formula	functional	remark	result
melt-quenched amorphous Al$_{13.5}$Zr$_{9.1}$Si$_{8.7}$B$_{5.1}$O$_{63.6}$	r2SCAN with HSE06's shift	a learned potential made the glass	calculated Tauc gap 5.57 eV; refractive index at 633 nm 1.718
melt-quenched amorphous Ti$_{12.2}$Ta$_{11.6}$Zr$_{7.5}$O$_{68.6}$	r2SCAN+rVV10	a learned potential made the glass	volumetric mass density 5.925 g/cm^3; E 105 GPa; average cation CN 5.88; bond length (mean) 2.001 angstrom; ΔE$_{form}$ -3.25 eV atom⁻¹
melt-quenched amorphous AsSbS (atomic ratio As:Sb:S = 29:11:60)	a learned potential	-	volumetric mass density 3.257 g/cm^3; atomic number density ρ$_0$ 36.08 atoms/nm³; average CN 2.416
melt-quenched amorphous Al$_{19.5}$La$_{14}$Si$_{5.4}$O$_{61.1}$	a learned potential	-	volumetric mass density 4.262 g/cm^3; atomic number density ρ$_0$ 71.30 atoms/nm³; average cation coordination 5.221
amorphous Si59.5Al40.5 oxynitride with 40% N	r2SCAN	a learned potential made the glass	energy of formation per atom -2.166 eV atom⁻¹
melt-quenched amorphous Sb$_6$TeS$_3$	r2SCAN with HSE06's shift	a learned potential made the glass; this method failed a lab check: Tauc gap, between like materials	calculated Tauc gap 0.594 eV
melt-quenched amorphous Mg–Si–O–N (21.7 at.% Mg, 21.7 at.% Si, 39.6 at.% O and 17 at.% N)	r2SCAN with HSE06's shift	a learned potential made the glass	calculated Tauc gap 4.84 eV; refractive index at 633 nm 1.715
melt-quenched amorphous GeAsS (atomic ratio Ge:As:S = 25:24:51)	a learned potential	-	volumetric mass density 3.197 g/cm^3; atomic number density ρ$_0$ 36.68 atoms/nm³; average CN 2.73
melt-quenched amorphous Zn$_{31.4}$Si$_{10.2}$Ga$_{2.7}$O$_{55.8}$	r2SCAN with HSE06's shift	a learned potential made the glass	refractive index at 633 nm 1.821
melt-quenched amorphous B$_{17.8}$Si$_{13.3}$K$_{10.4}$O$_{58.5}$	r2SCAN	a learned potential made the glass	low-frequency dielectric constant 5.52
melt-quenched amorphous Hf–Si–Al–O–N (17 at.% Hf, 11.5 at.% Si, 11.1 at.% Al, 33.8 at.% O and 26.6 at.% N)	r2SCAN	a learned potential made the glass	low-frequency dielectric constant 15.0
melt-quenched amorphous Ti$_{24.1}$Nb$_{6.5}$Bi$_2$O$_{67.4}$	r2SCAN	a learned potential made the glass	low-frequency dielectric constant 26.8
melt-quenched amorphous B$_{11}$Y$_{9.6}$Zr$_{8.8}$Si$_{7.4}$O$_{63.2}$	r2SCAN with HSE06's shift	a learned potential made the glass	calculated Tauc gap 5.67 eV; refractive index at 633 nm 1.827
melt-quenched amorphous InGeSe (atomic ratio In:Ge:Se = 16:38:46)	r2SCAN	a learned potential made the glass	low-frequency dielectric constant 23.1
amorphous La95Hf5 oxynitride with 15% N	r2SCAN+rVV10	a learned potential made the glass	volumetric mass density 6.214 g/cm^3; E 68.6 GPa; average cation CN 5.83; bond length (mean) 2.433 angstrom; ΔE$_{form}$ -3.26 eV atom⁻¹
melt-quenched amorphous Zr$_{17.2}$Bi$_{12.1}$Nb$_{5.2}$O$_{65.5}$	r2SCAN with HSE06's shift	a learned potential made the glass	refractive index at 633 nm 2.297
amorphous Hf57Ti23Mg20 oxide	r2SCAN	a learned potential made the glass	low-frequency dielectric constant 18.9
amorphous Sb45Si24Te26Se5	r2SCAN with HSE06's shift	a learned potential made the glass	refractive index at 1550 nm 4.757
amorphous Si52Al48 oxide	r2SCAN+rVV10	a learned potential made the glass	volumetric mass density 2.583 g/cm^3; E 82.3 GPa; average cation CN 4.19; bond length (mean) 1.711 angstrom; ΔE$_{form}$ -3.04 eV atom⁻¹
amorphous Hf30Nb27Ti23La20 oxide	r2SCAN	a learned potential made the glass	low-frequency dielectric constant 22.3
amorphous Bi61Pb39 oxide	r2SCAN	a learned potential made the glass	low-frequency dielectric constant 23.6
melt-quenched amorphous GeSbS (atomic ratio Ge:Sb:S = 44:26:30)	r2SCAN with HSE06's shift	a learned potential made the glass	refractive index at 1550 nm 4.274
melt-quenched amorphous GeAsTeS (atomic ratio Ge:As:Te:S = 11.5:24:25.8:38.7)	r2SCAN+D3	a learned potential made the glass	energy of formation per atom -0.0651 eV atom⁻¹
melt-quenched amorphous SiC:H (35 at.% Si, 59 at.% C and 6 at.% H, ρ = 2.712 g/cm³)	r2SCAN with HSE06's shift	a learned potential made the glass; this method failed a lab check: refractive index	refractive index at 633 nm 2.918
melt-quenched amorphous AsSeS (atomic ratio As:Se:S = 5:10:85)	r2SCAN with HSE06's shift	a learned potential made the glass	refractive index at 1550 nm 2.162
amorphous Ge50Si20Se30	r2SCAN+rVV10	a learned potential made the glass	volumetric mass density 4.469 g/cm^3; E 60.0 GPa; mean coordination number (MCN) 3.40; bond length (mean) 2.425 angstrom; ΔE$_{form}$ -0.0275 eV atom⁻¹
melt-quenched amorphous SbSe (atomic ratio Sb:Se = 52:48)	r2SCAN with HSE06's shift	a learned potential made the glass; this method failed a lab check: Tauc gap, between like materials	calculated Tauc gap 0.822 eV
melt-quenched amorphous SbSe (atomic ratio Sb:Se = 32:68)	r2SCAN+rVV10	a learned potential made the glass	E 20.1 GPa; mean coordination number (MCN) 2.46; ΔE$_{form}$ -0.122 eV atom⁻¹
melt-quenched amorphous Si$_{17.8}$Bi$_{13.9}$Hf$_{3.9}$O$_{64.3}$	r2SCAN+rVV10	a learned potential made the glass	volumetric mass density 5.848 g/cm^3; E 66.9 GPa; average cation CN 4.69; bond length (mean) 1.984 angstrom; ΔE$_{form}$ -2.50 eV atom⁻¹
melt-quenched amorphous Zr$_{17.9}$Bi$_{10.2}$Ti$_7$O$_{65}$	r2SCAN+rVV10	a learned potential made the glass	volumetric mass density 6.211 g/cm^3; E 101 GPa; average cation CN 5.94; bond length (mean) 2.138 angstrom; ΔE$_{form}$ -2.99 eV atom⁻¹
amorphous As15S85	HSE06	a learned potential made the glass	calculated E$_g$ (without band tails) 3.13 eV
amorphous Hf84Lu16 oxynitride with 50% N	r2SCAN	a learned potential made the glass	low-frequency dielectric constant 26.3